{"formula": "the aqueous cleavage of the Si-H bond of Si(GeH3)3-H (a cluster model of SiGe) by HF2⁻", "case": "3 further explicit waters, etchant at 1 mol/L, associative path", "xc": "r2SCAN-D4/SMD//B3LYP-D4", "remark": "this method missed its lab check", "Gibbs energy barrier at 25 °C (largest rise from the reactants or any minimum reached first) [kJ/mol]": 80.1, "log10 of the Eyring rate per bond in s⁻¹ (25 °C, 1 mol/L of etchant)": -1.2}
{"formula": "CH3Br adsorbed on Si-terminated tetragonal MoSi2(112)", "xc": "r2SCAN+rVV10//rev-vdW-DF2", "remark": "the same calculation in rev-vdW-DF2 missed its lab check on binding energies", "harmonic free energy of adsorption at 10 Pa (200 °C) [eV]": 0.58, "harmonic free energy of adsorption at 10 Pa (300 °C) [eV]": 0.78, "harmonic free energy of adsorption at 10 Pa (400 °C) [eV]": 0.98}